Calculated properties

crystal & space group & method & calculated band-gap energy [eV] \\
\hline
K2HgPb & Cmcm, #63 & r2SCAN & 0.10 \\